DFT results

Formula, Method, Longitudinal elastic constant supplied to AMSET [GPa]
alpha-Bi2Te3, strained cells' stresses (r2SCAN+rVV10), 54